Calculated properties

| crystal | symmetry | system | method | remark | electron band mass [mₑ] | measured |
|---|---|---|---|---|---|---|
| Sr2TiSnO6 | I4/m | - | GGA-PBEsol | - | 0.60 | - |
| hexagonal silica | P6_322, no. 182 | +0.75% biaxial strain in the (11-20) plane | r²SCAN | - | 0.57 | SiO2 (amorphous): electron mass 0.5 m_e (film, tunnelling effective mass, thermally grown thin oxide, Fowler-Nordheim tunnelling) |
| monoclinic GeSiN2O | Cm, no. 8 | -1.5% uniaxial strain along [010] | GGA-PBE | - | 0.45 | - |
| monoclinic titanium orthosilicate | P2/c, no. 13 | - | MS2 | doubtful | 2.23 | - |
| cubic ordered Al0.25Ga0.75P | P-43m, no. 215 | +2.4% biaxial strain in the (001) plane | r²SCAN | - | 0.31 | - |
| CdI2 | - | sheet, +3% biaxial strain in its plane | r²SCAN | - | 0.51 | - |
| CuBiO2 | Immm | -1.5% biaxial strain in the (010) plane | GGA-PBEsol | - | 0.35 | - |
| monoclinic Pb4Mg4S7Se | Cm, no. 8 | +1% biaxial strain in the (100) plane, other dimensions held | WC | - | 0.57 | - |
| triclinic SnSi2GeO8 | P1, no. 1 | - | r2SCAN+D3(BJ)-ATM | - | 0.61 | - |
| monoclinic MgHfSi2O7 | C2, no. 5 | +2.4% biaxial strain in the (010) plane | GGA-PBEsol | - | 0.51 | - |
| monoclinic cesium tetrachloromercurate | P2_1, no. 4 | - | GLLB-SC | - | 0.94 | - |
| Sr2ZrSnO6 | C2/m | - | LDA | - | 0.50 | - |